Crystal  Symmetry  System  Functional  Remark  Result
β-Ga2O3  -  H_i–Ti_Ga complex, +1 charge state, spin-1/2, at the Ga site with 6 O neighbors at an average distance of 2.00 Å, near-C1 symmetry  DD-PBE0 on HSE06 geometries  -  net spin on all the Ga atoms 0.02 electrons; net spin on all the H atoms 0.00 electrons; net spin on all the O atoms 0.07 electrons; net spin on all the Ti atoms 0.91 electrons
Mo(110) (clean surface)  -  surface Mo atom (bonded to 10 Mo, and to 2 C of the adsorbate; 0.1 Å above the adsorbate-free surface's top heavy atom; one of 2 alike) beside intact adsorbed Pt(MeCp)Me3, adsorption density 0.89 nm⁻²  RPBE ΔSCF on r2SCAN+rVV10 geometries  its lab check passed, but had no case like this; partly dissociated, with a bond stretched by over 18%  core-level Mo 3d5/2 binding-energy shift (relative to the substrate's own line) -0.17 eV
SiO2 on Si0.75Ge0.25(110) biaxially strained to the Si lattice constant  -  O atom (bonded to 1 B at 1.36 Å and 1 Si at 1.62 Å with an angle of 130°; bonded to the added B; 5.2 Å into the amorphous SiO2 from the interface) at a Si dangling bond (backed by three O) with B in place of the Si (charge 0; 4.1 Å into the amorphous SiO2 from the interface) in a stack  HSE06  one small model of the interface  intrinsic-atomic-orbital (IAO) charge of O (ground state) -0.71 e
gaseous Co(CO)2(NO)(py)  -  name: dicarbonyl(nitrosyl)(pyridine)cobalt  binary-encounter-Bethe (BEB) theory on Hartree-Fock orbitals with an ωB97M-V threshold  not checked against measurements; its ionization threshold is unsure; spin-contaminated  total electron-impact ionization cross section at 8 eV 0.195 Å²; total electron-impact ionization cross section at 10 eV 0.605 Å²; total electron-impact ionization cross section at 12 eV 1.17 Å²; total electron-impact ionization cross section at 15 eV 2.49 Å²; total electron-impact ionization cross section at 20 eV 5.60 Å²; total electron-impact ionization cross section at 30 eV 12.0 Å²
amorphous In-Ga-Zn-O (In:Ga:Zn = 1:1:4)  -  mean spectrum of 8 random O atoms, non-defective cell, melt-quench realization 6, spectrum broadened by 1 eV, photon energies calibrated using the experimental ZnO peak  r2SCAN with half a core hole  such values missed their lab check; a learned potential made the glass  onset of the O K-edge absorption (where the cross-section reaches 0.25 Mb) 532.08 eV; centroid of the O K-edge absorption (over 528 to 548 eV) 538.95 eV; peak energy of the O K-edge absorption (the only peak) 535.9 eV
amorphous InGaZnO4 (a-InGaZnO4)  -  O atom (bonded to 1 In, 1 Ga and 1 Zn; 2.45 Å from the defect) at an O vacancy holding one H (charge -1; as H on metal; the missing O was bonded to 2 In, 1 Ga and 1 Zn; nearest metals In at 1.8 Å, Zn at 1.9 Å, Ga at 2.3 Å, In at 2.6 Å and Zn at 3.0 Å)  HSE06 on r2SCAN geometries  such values missed their lab check; a learned potential made the glass; it may ionize in a larger cell; metals trap two of the electrons, and in HSE06 such forms are almost never as stable as charge +1  quadrupole coupling C_Q of ¹⁷O 4.33 MHz
a single Al adatom on Cu(110) under 1.5% of biaxial tension  -  -  RPBE  the same calculation in r2SCAN+rVV10 missed its lab check on metal adatoms  adsorption energy from the free atom (negative if bound) -3.321 eV
non-crystalline La2Si2O7  -  one Ar atom, lowest-energy interstitial site of one cell, centre 2.89 Å from the nearest pristine host atom, shortest contact with the host Ar···O 2.99 Å, static configuration  r2SCAN+rVV10  a learned potential made the glass  harmonic wavenumber of the guest with the glass held still (highest mode) 130 cm-1; harmonic wavenumber of the guest with the glass held still (2nd highest mode) 120 cm-1; harmonic wavenumber of the guest with the glass held still (3rd highest mode) 90 cm-1
Si(100)-(2×1) surface with all dimers doubly occupied by F (one per dimer atom)  -  one impact of a neutral 25 eV Ne atom, straight down the normal, aimed 1.31 Å off the Si atom sitting 2.5 Å below the top and 0.63 Å off the Si atom sitting 3.9 Å below the top, slab at 0 K, depth measured downward from the host's highest atom, negative above  r2SCAN molecular dynamics  one trajectory, not a mean  depth of the projectile (at 0.8 fs) -3.44 Å; depth of the projectile (at 5 fs) -2.79 Å; depth of the projectile (at 9.3 fs) -2.14 Å; depth of the projectile (at 13.5 fs) -1.49 Å; depth of the projectile (at 17.7 fs) -0.84 Å; depth of the projectile (at 22 fs) -0.19 Å
w-AlN  -  V_Al–Zn_Al complex, net charge -1, electron spin 3/2, roughly Cs local symmetry  r2SCAN on HSE06 geometries  -  net spin on all the Al atoms 0.01 electrons; net spin on all the N atoms 2.97 electrons; net spin on all the Zn atoms 0.02 electrons
Si_db (back-bonded to two Si and one O) in the vicinity of the interface of HfO2/SiO2 on a Si(001) substrate (model no. 2)  -  0.5 Å into the Si from interface 1, the upper (001) face of Si against SiO2, total charge 0, reaction: Si• + NH3 → Si-NH2 + H  r2SCAN + harmonic transition-state theory  one path at one site in one model; the bonds that change differ from those named; the released atom ends up bonded, not free; only H's modes are counted; no tunnelling; not checked against measurements  kinetic isotope effect on the reverse rate, hydrogen over deuterium (at 125 °C) 2.5; kinetic isotope effect on the reverse rate, hydrogen over deuterium (at 400 °C) 1.8
AlNi  Pm-3m, No. 221  under [210] uniaxial tensile stress  r2SCAN  past the first instability in r2SCAN  strain energy (at 45% tensile strain) 477.1 meV/atom
free-standing (101) slab of tetragonal (P42/nmc) Hf0.5Zr0.5O2 with 6 cation layers  -  indexed on a 3.6 × 3.6 × 5.2 Å cell, Hf/Zr in alternating planes, bare, 1 Mg_Hf + 1 V_O per 45 Å² cell, dopants in the middle layers  r2SCAN+rVV10  not checked against measurements; includes the doped film's leaving its phase  solution energy (taking up rock-salt MgO and giving off monoclinic HfO2) 0.355 eV per Mg; magnitude of the change on doping in the vacuum-level step 0.10 eV
cubic perovskite O3SrTi  -  Li_i, chemical potentials referenced to the elemental phases  rev-vdW-DF2 with HSE06 band edges  a lower state may be missing; not checked against measurements  formation energy with Fermi level in mid gap -0.58 eV; most stable charge with Fermi level in mid gap 1 e
α-Al2O3  R-3c  Zr on Al's site next to Zr on Al's site, charge -1, spin 1/2, about Ci symmetry, nucleus: Al with 6 O at 1.85 to 2.00 Å, 3.55 Å from the atom with the most spin, mean of 2 alike  HSE06  the isotropic part lacks core polarization  principal ²⁷Al hyperfine value (smallest in size) 6.56 MHz; principal ²⁷Al hyperfine value (middle in size) 6.57 MHz; principal ²⁷Al hyperfine value (largest in size) 8.15 MHz
bare (0001) face of low quartz (SiO2) terminated by siloxane groups  -  reaction WF6 → WF5* + F* (dissociative adsorption), 1.44 nm² supercell  r2SCAN+rVV10  another bond may react more easily; may be largely strain  change in the cell's outward dipole (with the products adsorbed, from the surface before the step) -0.33 e Å
Ru  P63/mmc, No. 194  fully relaxed (11-20)[0001] shear deformation  r2SCAN  -  distance between the Ru-Ru neighbours that the load stretches most (at 0% shear strain) 2.641 Å; distance between the Ru-Ru neighbours that the load stretches most (at 1.4% shear strain) 2.657 Å; distance between the Ru-Ru neighbours that the load stretches most (at 3.5% shear strain) 2.682 Å; distance between the Ru-Ru neighbours that the load stretches most (at 7% shear strain) 2.727 Å; distance between the Ru-Ru neighbours that the load stretches most (at 10.5% shear strain) 2.778 Å
amorphous gallium-zinc oxide (1:1 Ga:Zn)  -  O atom (bonded to 1 Ga and 2 Zn; 3.02 Å from the defect) at interstitial H (charge +1; as a hydroxyl; nearest metals Zn at 2.4 Å, Zn at 2.4 Å, Zn at 2.6 Å, Ga at 2.7 Å and Zn at 2.7 Å)  r2SCAN  not checked against measurements; a learned potential made the glass; includes a lasting rearrangement of the glass; without the cell's charged background, about 0.2 eV higher per unit of positive charge; with the core hole its sign may differ  initial-state O 1s binding-energy shift (relative to its element's mean in the defect-free film) -0.23 eV; initial-state O 1s binding-energy shift (relative to the same atom without the defect) -0.03 eV
cubic AsB  -  I_As  r2SCAN  the spin is unsure  unpaired electrons (charge +2) 0.0; unpaired electrons (charge +1) 1; local moment on the I atom (charge +1, in its PAW sphere) 0.06 μB
one argon atom introduced into the amorphous W2N structure  -  in one cell, at the most stable site, with nearby atoms N 2.64, N 2.66, N 2.69, W 2.75, W 2.83, N 2.85, N 2.88, N 2.89, W 2.90, W 3.01, W 3.30, W 3.32, W 3.43, W 3.50 Å away  r2SCAN  a most stable site has a host atom moved to another place, and a lower one may have been missed; a learned potential made the glass  vibrational frequency of Ar in the fixed host (lowest of three modes) 160 cm⁻¹; vibrational frequency of Ar in the fixed host (middle of three modes) 212 cm⁻¹; vibrational frequency of Ar in the fixed host (highest of three modes) 290 cm⁻¹
substitutional tungsten (W_Zn) with additional hydrogen near the a-Al2O3/a-InGaZn4O7 heterointerface  -  2.7 Å from interface 1 on the amorphous InGaZn4O7 side  TASK  one site in one model; one charge is only metastable; includes a wider rearrangement of the stack; an unsure charge correction; not checked against measurements  transition level above valence band of amorphous InGaZn4O7 (+5/+4) 3.48 eV
β-Si3N4(0001) with OH and NH coverages of 6.0 and 6.0 nm⁻²  -  recoil ejection of H from the surface, H coordinated to 1 N of the surface, topmost atom 0.69 Å higher, H kicked straight out along the normal, lateral cell area 1.50 nm², 0 K  r2SCAN molecular dynamics  not checked against measurements  threshold recoil energy 5.26 eV; ratio of the threshold recoil energy to the frozen-atom removal energy 1.08
Ti2N  P42/mnm  cleavage on the (100) plane, anti-rutile-type structure, cut between atomic planes 0.46 Å apart, with Ti outermost on both sides  r2SCAN  r2SCAN probably overstates the clean faces' magnetism  largest atomic magnetic moment (at a rigid opening of 1.05 Å) 0.33 μB; largest atomic magnetic moment (at a rigid opening of 1.4 Å) 0.48 μB; largest atomic magnetic moment (at a rigid opening of 1.9 Å) 0.61 μB; largest atomic magnetic moment (at a rigid opening of 2.6 Å) 0.67 μB; largest atomic magnetic moment (at a rigid opening of 3.6 Å) 0.77 μB; largest atomic magnetic moment (rigidly separated, far apart) 0.87 μB
amorphous indium-gallium oxide (1:5 In:Ga)  -  O atom (bonded to 3 Ga; 2.91 Å from the defect) at an O vacancy holding two H (charge +2; as one H on metal and a hydroxyl; the missing O was bonded to 3 Ga; nearest metals Ga at 1.9 Å, Ga at 1.9 Å, Ga at 3.1 Å, Ga at 3.8 Å and Ga at 3.9 Å)  LAK on r2SCAN geometries  such values missed their lab check; a learned potential made the glass  quadrupole coupling C_Q of ¹⁷O 6.85 MHz
interstitial H near the interface of HfO2 on In-terminated InAs(001)  -  1.8 Å into the InAs from interface 1, the upper cation-terminated (001) face of InAs against HfO2, bonded to 1 O at charge +1, bonded to 1 In at charge -1  HSE06  one site in one model; one charge is only metastable; its depth differs with its charge; this method missed its lab check; includes rebonding  mass-weighted displacement ΔQ between the charge states (+1/-1) 11.0 amu^½ Å
SiO2/Si(111) interface  -  Si atom (bonded to 1 H at 1.59 Å and 3 Si at 2.33 to 2.34 Å; bonded to the added H; 7.4 Å into the Si from the interface) at interstitial H (charge +1; 9.0 Å into the Si from the interface) in a stack  HSE06 ΔSCF  atoms' shifts narrowly missed their lab check; one small model of the interface; the frozen core made Si's shifts 12% too large in test molecules  core-level Si 2p binding-energy shift (relative to the same atom without the defect) 1.15 eV
vacuum-separated HfO2 (-111) slab containing 6 cation layers and constructed from the monoclinic structure (space group P21/c)  -  with 2 H2O taken up on each face, doped with 1 La for Hf and 1 interstitial H per 44 Å² cell, dopants in the middle layers  r2SCAN+rVV10  not checked against measurements  mean change on doping in the bond vectors of cation layer 1 (counted from the surface, mean of both faces) 0.05 Å; mean change on doping in the bond vectors of cation layer 2 (counted from the surface, mean of both faces) 0.09 Å; mean change on doping in the bond vectors of cation layer 3 (counted from the surface, mean of both faces) 0.17 Å
monoclinic HfO2  P21/c, No. 14  V_O–La_Hf complex, minimum-energy configuration at every charge state  HSE06  the supercell may bias an open shell's anisotropy; not checked against measurements  transition level above the valence band top at a hydrostatic volume change of -1.5% (0/-1) 4.636 eV; transition level above the valence band top at a hydrostatic volume change of +1.5% (0/-1) 4.573 eV; transition level above the valence band top at -2% biaxial strain in the (001) plane (0/-1) 4.727 eV; transition level above the valence band top at +2% biaxial strain in the (001) plane (0/-1) 4.515 eV; transition level above the valence band top at -1% strain under uniaxial stress along [100] (0/-1) 4.639 eV; transition level above the valence band top at +1% strain under uniaxial stress along [100] (0/-1) 4.554 eV
Co(0001) (clean surface)  -  W atom (in F5W; bonded to 5 F, and to Co of the surface) of the adsorbed product of the step WF6 → WF5* + F*, adsorption density 1.19 nm⁻²  r2SCAN ΔSCF on r2SCAN+rVV10 geometries  not checked against measurements; the product may have lower forms; about the mean of a spin-split line; less sure for a transition metal in a compound  core-level W 4f7/2 binding-energy shift (relative to W bonded to 6 F in gaseous WF6, after adding the adsorbate-free surface's work function) -7.29 eV; initial-state part of the W 4f7/2 shift (relative to W bonded to 6 F in gaseous WF6, after adding the adsorbate-free surface's work function) -2.76 eV; final-state (screening) part of the W 4f7/2 shift (relative to W bonded to 6 F in gaseous WF6, after adding the adsorbate-free surface's work function) -4.53 eV
wurtzite GaN  -  Ca_Ga–Ca_Ga complex, charge -1, spin 1/2, about Cs symmetry, nucleus: Ga with 4 N at 1.94 to 1.95 Å, 4.49 Å from the atom with the most spin, mean of 2 alike  PBEsol on HSE06 geometries  the isotropic part lacks core polarization  isotropic ⁶⁹Ga hyperfine coupling a -4.84 MHz; axial ⁶⁹Ga hyperfine coupling b (A∥ = a + 2b) 0.40 MHz
A-type La2O3  -  N_O–N_O complex, charge -1, spin 1/2, on the O site with 6 La at a mean 2.73 Å and the O site with 4 La at a mean 2.39 Å, about Cs symmetry, nucleus: La with 2 N at 2.34 to 2.78 Å and 5 O at 2.37 to 2.83 Å, 2.78 Å from the atom with the most spin, mean of 2 alike  r2SCAN on HSE06 geometries  this charge is never the stable one; the isotropic part lacks core polarization  isotropic ¹³⁹La hyperfine coupling a -0.61 MHz; axial ¹³⁹La hyperfine coupling b (A∥ = a + 2b) 9.58 MHz
zinc-blende GaSb  F-43m  O on Sb's site, net spin 0 μB at charge +1 and 1 μB at charge 0  DD-r2SCAN  one charge is never the lowest (negative U); such values missed their lab check  relaxation energy (charge +1, from the geometry of charge 0) 0.35 eV; Huang Rhys factor (charge +1, from the geometry of charge 0) 33; effective phonon energy (charge +1, along the +1/0 configuration coordinate) 11 meV; relaxation energy (charge 0, from the geometry of charge +1) 0.19 eV; Huang Rhys factor (charge 0, from the geometry of charge +1) 18; effective phonon energy (charge 0, along the +1/0 configuration coordinate) 10 meV